Computed values

With PBE, we obtain for neutral Cd on the Te site in CdTe (cadmium(II) telluride) (32-atom cell) (remark: doubtful: the moment doesn't fit the electron count, so bands are partly filled on this k-mesh) a cell spin magnetic moment of 1.75 μ_B and a maximum spin magnetic moment on a single atom of 0.119 μ_B. Calculations on a (001)-oriented TaW2Si6 surface in Fmmm (20.7 Å film) with optB86b-vdW (remark: doubtful: it includes the strain energy of another functional's geometry) yield a surface energy per unit area of 2.58 J/m2. With r2SCAN, we obtain for Ga at the Zn position in CdZnSSe in P3m1 (1 in 9) (remark: doubtful: the moment doesn't fit the electron count, so bands are partly filled on this k-mesh) a cell spin magnetic moment of 0.750 μ_B and a maximum spin magnetic moment on a single atom of 0.175 μ_B. With PBEsol, we obtain for a (11-20)-oriented Ge3Si surface in R3m (12.0 Å film, hydrogen-capped) a conduction band minimum below the vacuum level of 3.47 eV. With MACE-MPA-0 (machine-learned potential), we obtain for a neutral missing W atom in WMoSe3Te in P3m1 (24-atom cell, from the pure elements) (remark: doubtful: it includes the strain energy of another functional's geometry) a formation energy E_f of 1.93 eV. With PBEsol, we obtain for the (11-20) surface of SrMn2P2 in P-3m1 (7.5 Å film) a density of states N(E) averaged over approximately EF ± 0.2 eV of 0.678 states/eV per atom, a near-EF spin polarization of 3.02 % and a maximum spin magnetic moment on a single atom of 2.582 μ_B. Calculations on Hf5ZrN6 in P-6m2 with PBE yield an E_form of -1.69 eV per atom. Calculations on a sheet of Zr2Sn2S5Se3 in Pm (2 layers) with PBE+D3(BJ) yield a mean nearest-neighbor separation of 2.560 angstrom, a separation of the outermost nuclei along the surface normal of 9.076 angstrom and an average spacing between neighboring layers of 5.908 angstrom. Calculations on a neutral As vacancy in KFe2As2 in I4/mmm (25-atom cell) with LDA (remark: doubtful) yield a cell spin magnetic moment of 6.904 μ_B. With r2SCAN, we obtain for a neutral missing Sb atom in TiSb2 (titanium diantimonide) in I4/mcm (24-atom cell) a density of states N(E) averaged over approximately EF ± 0.4 eV of 0.530 states/eV per atom. With PBE, we obtain for a (100)-oriented CsRbGa2S4 surface in C2 (17.7 Å film) a mean nearest-neighbor separation of 2.596 angstrom, an extent of the slab's atomic coordinates along the surface normal of 16.29 angstrom and a shortest interatomic contact of 2.298 angstrom. Calculations on a (11-20)-oriented PbCdSeTe surface in R3m (8.7 Å film) with LDA yield a calculated E_gap of 1.54 eV. Calculations on a (010)-oriented Ta3CN2 surface in Amm2 (9.1 Å film) with SevenNet-l3i5 (machine-learned potential) yield a surface energy per unit area of 2.47 J/m2. With r2SCAN, we obtain for PdAu in R-3m (under +1% of biaxial strain in the (0001) plane ({111} on the underlying cubic axes)) (remark: doubtful) a density of states N(E) averaged over approximately EF ± 0.4 eV of 0.610 states/eV per atom. Calculations on MoSeTe in P63mc with HSEsol yield a calculated minimum direct band gap of 1.814 eV. With BLYP, we obtain for the (11-20) surface of BaAl2P2 in P63/mmc (4.0 Å film) an ionisation energy of 2.54 eV. With vdW-DF, we obtain for a neutral missing O atom (site 3 of 4) in HfTiO4 (hafnium titanate) in P21 (24-atom cell, from the pure elements) (remark: doubtful: it includes the strain energy of another functional's geometry) a formation energy E_f of 5.81 eV. Calculations on a (010)-oriented HfZr2TiN2 surface in Amm2 (11.4 Å film) with optB88-vdW yield a density of states N(E) averaged over approximately EF ± 0.2 eV of 0.819 states/eV per atom. Calculations on the (010) surface of TaW3 in Cmmm (4.5 Å film) with rev-vdW-DF2 yield a density of states N(E) averaged over approximately EF ± 0.2 eV of 1.174 states/eV per atom. Calculations on Sb at the Ge position in Ge3Si3N8 in R3 (1 in 6) with HSE06 yield a calculated largest energy gap near the Fermi level of 1.691 eV, a calculated energy gap between occupied and unoccupied states of 1.003 eV, a cell spin magnetic moment of 0.996 μ_B and a maximum spin magnetic moment on a single atom of 0.211 μ_B. Calculations on a (11-20)-oriented Pb3C2Ge surface in P3m1 (4.0 Å film) with PBE yield a mean nearest-neighbor separation of 2.312 angstrom, an extent of the slab's atomic coordinates along the surface normal of 3.365 angstrom and a shortest interatomic contact of 2.201 angstrom. With LDA, we obtain for a neutral missing Ge atom in Co4GeSi3 in R3 (32-atom cell, from the pure elements) (remark: doubtful: it includes the strain energy of another functional's geometry) a formation energy E_f of 2.40 eV. Calculations on a neutral Ca vacancy in CaZrPt6 in P4/mmm (32-atom cell) with PBE yield a mean radial displacement of the defect's first coordination shell (positive outward) of -0.090 angstrom and a maximum change in position of a host atom of 0.143 angstrom. With PBE, we obtain for ScAlN2 in C2/m (under +1% of biaxial strain in the (11-20) plane ({110} on the underlying cubic axes)) a calculated largest energy gap near the Fermi level of 0.797 eV and a calculated energy gap between occupied and unoccupied states of 0.797 eV. Calculations on PtPdSe2S2 in Pc with rev-vdW-DF2 yield an a-axis length of 5.739 angstrom, a b of 7.800 angstrom, a lattice constant c of 5.628 angstrom, a crystal density of 6.902 g/cm³, a mean nearest-neighbor separation of 2.308 angstrom and a conventional unit cell angle β of 90.08 deg. Calculations on In2AlGa3Sb2As4 in C2 with PET-OMAD-S+D3(BJ) (machine-learned potential) yield an aggregate compressional wave velocity VP of 4.156 km/s, a polycrystalline shear wave velocity of 2.183 km/s and a Debye characteristic temperature from elastic data of 246.7 K. Calculations on a (10-10)-oriented WTeO6 surface in R-3 (7.3 Å film) with PBEsol yield a conduction band minimum below the vacuum level of 6.85 eV. With PBE+D3(BJ), we obtain for WMoTe4 in Pmn21 a mean atomic volume of 24.5 Å3/atom. With PBEsol, we obtain for neutral O at an interstitial site in AlN (aluminium nitride) (36-atom cell, N-rich) (remark: doubtful) a formation energy E_f of 1.21 eV. With PBE, we obtain for a (11-20) slab of SiC (carborundum) in P3m1 (6.2 Å film) (remark: doubtful) a work function φ of 4.78 eV. Measurements on SiC (alpha, P63mc) find a work function of 4.6 eV (300 K). With PBEsol, we obtain for the (001) surface of LiAlO2 in P41212 (4.7 Å film) an ionisation energy of 6.12 eV. Calculations on Pt4O4SeS3 in P3m1 with rVV10 yield an a-axis length of 6.872 angstrom, a lattice constant c of 4.429 angstrom, a crystal density of 9.348 g/cm³, a mean nearest-neighbor separation of 2.263 angstrom and an average spacing between neighboring layers of 4.429 angstrom.